Simulation summary

formula; space group; case; functional; remark; result
InGaSiSe2; P3m1; (01-14) surface; r²SCAN+rVV10; may be polar; E_surf 0.80 J m-2
rhombohedral Sr6Ni5O15; R32; temperature: 300; HSE06; -; "relative contribution of four-phonon processes to the scattering of heat-carrying modes at 300 K, from the Boltzmann transport equation with HSE06 11.7 %; Λ_50 at 300 K (phonon BTE, HSE06) 15.2 nm"
orthorhombic Ta5W2Mo2B2(111) surface; Cmmm; -; r2SCAN; -; work function 4.70 eV
hexagonal Ba3Zn2Ga4; P-62m; -; r2SCAN; -; net magnetization 0.03 Bohr magnetons per atom